P42/nmc tetragonal ZrO2 containing 6.25% silicon and 6.25% titanium on the metal sites, zero stress, one Zr28Si2Ti2O64 special quasirandom structure (SQS) by r2SCAN+rVV10 (remark: the tetragonal cell is distorted, and is tetragonal only on average) => density 5.817 g/cm³
AlN (wurtzite), La content 8.33% of cation sites, (0001) thin film under -3% biaxial strain, one quasirandom Al44La4N48 supercell by r2SCAN+rVV10 => density 3.923 g/cm³, effective polar phonon frequency (perpendicular to c) 624 cm-1, effective polar phonon frequency (along c) 563 cm-1
SiCl4 crystal, molecular crystal, space group P21/c, Z = 4 in the primitive cell, hypothetical structure based on the Ge analogue by rev-vdW-DF2 => density 2.018 g/cm³, lattice constant along the unique axis 6.314 Å, lowest optical phonon wavenumber at Γ 34 cm-1
Ti-doped m-HfO2 (P21/c), 6.25 cat% Ti, epitaxially strained to the (111) plane of the polar phase at +2% biaxial strain, in its own lowest-energy orientation, single Hf30Ti2O64 SQS by r2SCAN+rVV10 => density 10.227 g/cm³, effective polar phonon frequency 333 cm-1